The (010) surface of MgSiAs2 (space group Pna21) was studied in DFT (r2SCAN), where its ionization potential equals 5.5 eV.